DFT results

Crystal, System, Method, Remark, Isotropic hf interaction constant a of ⁶⁹Ga [MHz], Ga-69 dipolar hyperfine constant A_dip (A∥ = A_iso + 2A_dip) [MHz]
monoclinic Ga₂O₃, "pair made of fluorine at the oxygen position and beryllium at the gallium position (F_O–Be_Ga), charge +1, spin 1/2, on the Ga site with 4 O at a mean 1.84 Å and the O site with 3 Ga at a mean 1.91 Å, about C1 symmetry, nucleus: Ga with 4 O at 1.81 to 1.93 Å, 1.93 Å from the atom with the most spin", PBEsol on HSE06 geometries, the isotropic part lacks core polarization, -59.5, -1.28
GaN, "pair made of scandium at the gallium position and iron at the gallium position (Sc_Ga–Fe_Ga), charge 0, spin 5/2, about C1 symmetry, nucleus: Ga with 4 N at 1.94 to 1.95 Å, 3.16 Å from the atom with the most spin, mean of 2 alike", DD-PBE0 on HSE06 geometries, the isotropic part lacks core polarization, 7.07, 0.99